Calculated properties

Task: estimate the transition-state theory on HSE06-D3(BJ)//r2SCAN+rVV10 result for the reaction C2H5S2* → C2H4S + S* + H* at a full inhibitor layer of 1,2-ethanedithiol (bound by ethanedithiol + OH* → C2H5S2* + H2O; 3.3 per nm²) on a-HfO2 (6.7 OH/nm²) (supercell area of 1.19 nm²) (remark: r2SCAN+rVV10 missed its lab check on layers' densities and losses; one patch of a glass that a learned potential made; the loss may only thin the layer; with estimated vibrations).
Answer: base-10 logarithm of the per-site net rate in s⁻¹ at 150 °C, assuming no competing reactions -12.3, base-10 logarithm of the per-site net rate in s⁻¹ at 250 °C, assuming no competing reactions -7.3, base-10 logarithm of the per-site net rate in s⁻¹ at 350 °C, assuming no competing reactions -3.9 and base-10 logarithm of the per-site net rate in s⁻¹ at 450 °C, assuming no competing reactions -1.5

Q: What does transition-state theory on rev-vdW-DF2//r2SCAN+rVV10 give for the reaction MoO2Cl2 → MoOCl2* + O* at a full inhibitor layer of aniline (bound by aniline → C6H6N* + ½ H2; 3.5 per nm²) on W(110) surface covered by half a monolayer of oxygen on triply coordinated sites in a (2×1) pattern (10 Pa gas pressure, 1.70 nm² cell) (remark: not checked against measurements; from a constrained structure, not a true saddle; the product can fall back, so it assumes a further step that takes 1 s; the top may be a constrained point on the way into the layer; with estimated vibrations)?
A: The base-10 logarithm of the per-site net rate in s⁻¹ at 250 °C, assuming no competing reactions is -13.0, the base-10 logarithm of the per-site net rate in s⁻¹ at 400 °C, assuming no competing reactions is -13.2 and the base-10 logarithm of the per-site net rate in s⁻¹ at 550 °C, assuming no competing reactions is -13.4.

Task: estimate the transition-state theory on optB88-vdW//r2SCAN+rVV10 result for the reaction Ru(cymene)(chd) → C16H21Ru* + H* (by C-H scission; Ru(cymene)(chd) = (1,3-cyclohexadiene)(p-cymene)ruthenium) on H/O/TiN(111) with a full O layer on the next-layer N sites and an H:O ratio of 1:3, H sitting on O (10 Pa gas pressure, 0.93 nm² cell) (remark: r2SCAN+rVV10 missed its lab check on sticking probabilities; crowded by its periodic images; the product can fall back, so it assumes a further step that takes 1 s; with estimated vibrations).
Answer: base-10 logarithm of the per-site net rate in s⁻¹ at 150 °C, assuming no competing reactions -24.5, base-10 logarithm of the per-site net rate in s⁻¹ at 250 °C, assuming no competing reactions -20.7, base-10 logarithm of the per-site net rate in s⁻¹ at 350 °C, assuming no competing reactions -19.7 and base-10 logarithm of the per-site net rate in s⁻¹ at 450 °C, assuming no competing reactions -19.1

Task: estimate the transition-state theory on rev-vdW-DF2//r2SCAN+rVV10 result for the reaction O-[C3H9Si]* + NiCp2 → O-Ni(C5H5)* + [C3H9Si]C5H5 (NiCp2 = bis(cyclopentadienyl)nickel) at a full inhibitor layer of (dimethylamino)trimethylsilane (bound by SiMe3(NMe2) + H* → SiC3H9* + C2H7N; 2.8 per nm²), less one molecule per cell, on amorphous SiO2 with 4.1 OH per nm² (1.45 nm² cell, gas at 10 Pa) (remark: not checked against measurements; a higher saddle may lie on the way; an unconfirmed saddle; includes a rearrangement of the surface; one patch of a glass that a learned potential made; the slab has a lower form; with estimated vibrations).
Answer: base-10 logarithm of the per-site net rate in s⁻¹ at 150 °C, assuming no competing reactions -34.5, base-10 logarithm of the per-site net rate in s⁻¹ at 250 °C, assuming no competing reactions -28.0 and base-10 logarithm of the per-site net rate in s⁻¹ at 350 °C, assuming no competing reactions -23.6

Task: estimate the transition-state theory on optB88-vdW//r2SCAN+rVV10 result for the reaction [C3H4F3S]* + HfCl4 → Cl* + [C3H4F3S]HfCl3 at a full inhibitor layer of CF3C2H4SH (bound by CF3C2H4SH → C3H4SF3* + ½ H2; 6.1 per nm²) on bare Cu(111) (1.48 nm² cell, gas at 10 Pa) (remark: not checked against measurements; a higher saddle may lie on the way; a surface atom is drawn up, over an unknown barrier; an inhibitor lifts off the surface, over an unknown barrier; from a constrained structure, not a true saddle; the products lie above the transition state; the separated products may be too high; with estimated vibrations).
Answer: base-10 logarithm of the per-site net rate in s⁻¹ at 150 °C, assuming no competing reactions -21.8, base-10 logarithm of the per-site net rate in s⁻¹ at 250 °C, assuming no competing reactions -16.6 and base-10 logarithm of the per-site net rate in s⁻¹ at 350 °C, assuming no competing reactions -13.6

Q: What does transition-state theory on r2SCAN+rVV10 give for the reaction Ru(tmm)(CO)3 → C7H5O3Ru* + H* (by C-H scission; Ru(tmm)(CO)3 = tricarbonyl(trimethylenemethane)ruthenium) on Ru(0001)-(1×1)-H with H in fcc sites (10 Pa gas pressure, 1.01 nm² cell) (remark: this method missed its lab check on sticking probabilities; another reaction may be faster; assumes that the H is carried off; with estimated vibrations)?
A: The base-10 logarithm of the per-site net rate in s⁻¹ at 150 °C, assuming no competing reactions is -18.6, the base-10 logarithm of the per-site net rate in s⁻¹ at 250 °C, assuming no competing reactions is -15.2, the base-10 logarithm of the per-site net rate in s⁻¹ at 350 °C, assuming no competing reactions is -12.9 and the base-10 logarithm of the per-site net rate in s⁻¹ at 450 °C, assuming no competing reactions is -11.2.